[r²SCAN] alpha-PbO₂: shear modulus = 46 GPa, Young's modulus = 123 GPa
[GGA-PBE] Ga₃TiHf₄ (I4/mcm): shear modulus = 50 GPa, Young's modulus = 132 GPa
[r²SCAN] CaCu2 (Imma): shear modulus = 28 GPa, Young's modulus = 73 GPa
[r²SCAN] LiSrNb2O6F (I-4m2): shear modulus = 51.1 GPa, Young's modulus = 126 GPa
[r²SCAN] AlReGe (P4/nmm): shear modulus = 161 GPa, Young's modulus = 383 GPa
[GGA-PBE] Mg₃Tm (R3̄m): shear modulus = 8 GPa, Young's modulus = 23 GPa
[r2SCAN+U] TaMnO₂F₄ (P1): shear modulus = 35 GPa, Young's modulus = 68 GPa
[r²SCAN] PbAgBa (P6̄m2): shear modulus = 20 GPa, Young's modulus = 50 GPa
[r2SCAN+rVV10] Zr₂Sc₃K₃O₁₀ (Cm): shear modulus = 39.8 GPa, Young's modulus = 103 GPa
[r²SCAN] NiMnTa₄ (I422), spin polarisation off: shear modulus = 76 GPa, Young's modulus = 205 GPa
[r²SCAN] LuAcWO6 (P6322): shear modulus = 44 GPa, Young's modulus = 118 GPa
[r²SCAN] ReRu2B3 (I41md): shear modulus = 200 GPa, Young's modulus = 500 GPa
[r2SCAN+rVV10] TaCsS₃ (Pnma): shear modulus = 9 GPa, Young's modulus = 23 GPa
[r²SCAN] ReAlBaO₆ (P312), spin polarisation off: shear modulus = 42 GPa, Young's modulus = 111 GPa
[r²SCAN] Yb₄As₂O (I4/mmm): shear modulus = 46.3 GPa, Young's modulus = 114 GPa
[r²SCAN] CuNiZr₄ (I422): shear modulus = 16 GPa, Young's modulus = 45 GPa
[r2SCAN+rVV10] ScLiCs₂Cl₆ (R3̄m): shear modulus = 14 GPa, Young's modulus = 36 GPa
[r²SCAN] LuSbO₄ (C2/c): shear modulus = 86.1 GPa, Young's modulus = 220 GPa
[r²SCAN] Al₅PtCo₂La (I4mm): shear modulus = 68 GPa, Young's modulus = 171 GPa
[r2SCAN+rVV10] ordered K₀.₅Na₀.₅LaO₂ (Pmma): shear modulus = 24 GPa, Young's modulus = 64.8 GPa
[r²SCAN] Cr₂YSi₂ (I4/mmm): shear modulus = 71 GPa, Young's modulus = 172 GPa
[GGA-PBE] DyBa₂SbO₆ (Fm3̄m): shear modulus = 77 GPa, Young's modulus = 194 GPa
[GGA-PBE] MgBeSi2N4 (Pc): shear modulus = 123 GPa, Young's modulus = 301 GPa
[r²SCAN] BaNiC2 (P4/nmm): shear modulus = 23 GPa, Young's modulus = 61 GPa
[r²SCAN] ScMoC2 (P63/mmc): shear modulus = 88 GPa, Young's modulus = 238 GPa
[r²SCAN] Ti3Sn (Fm-3m): shear modulus = 44 GPa, Young's modulus = 116 GPa
[GGA-PBE] CrB-type PtZr: shear modulus = 54.5 GPa, Young's modulus = 147 GPa
[r²SCAN] Fe₈V₂C (Cmmm): shear modulus = 83.3 GPa, Young's modulus = 215 GPa
[r²SCAN] LaAcUO6 (P3m1): shear modulus = 56 GPa, Young's modulus = 151 GPa
[r²SCAN] NaBiTi2O6 (R3): shear modulus = 45.2 GPa, Young's modulus = 121 GPa
[r²SCAN] Th2Ru6BC (Fm-3m), no spin: shear modulus = 116 GPa, Young's modulus = 297 GPa
[r²SCAN] Ga₂Au₄Sc₃ (Amm2): shear modulus = 45 GPa, Young's modulus = 120 GPa